Compound & Space group & Case & Functional & Result \\
\hline
TiCoNi2Al2 & Amm2 & at 8 GPa & PET-OMat-S (machine-learned potential) & average volume per atom 12.1 Å^3/atom \\
Li$_2$Co$_3$TaO$_8$ & R-3m & - & PBEsol & conduction-band effective mass 1.87 m0 \\